WC gives HfNi2P2 (P-3m1) (remark: doubtful: the average over energy may be far from the value at the Fermi level itself, and can even change the other way) a N(E) within ~0.2 eV of EF of 0.731 states/eV per atom.
r²SCAN predicts that Cu2CdTiS2Se2 (C2) (remark: doubtful) has a harmonic average of the effective mass of holes over crystal directions of 0.971 m0.
r²SCAN gives ordered InAs0.75P0.25 (Cm) a computed bandgap of 0.34 eV.
evGW0@PBEsol predicts that ZnPSe3 (R-3) has a computed bandgap of 2.38 eV.
PET-OMat-S+D3(BJ) (machine-learned potential) predicts that Ga3Al2PAs4 (R3m) (-2.4% uniaxial strain along [11-20]) (remark: without LO-TO splitting) has a top zone-centre optical mode of 386 cm-1.
r²SCAN gives Cu5InGe (P4/mmm) a formation energy from the elements of 0.08 eV/atom.
GGA-PBEsol predicts that BaCa3Ir2Ag2N2 (Fmmm) has a bulk modulus K of 81 GPa.
BEEF-vdW gives MgZnCd2S3Se (Cm) a formation energy from the elements of -0.90 eV/atom.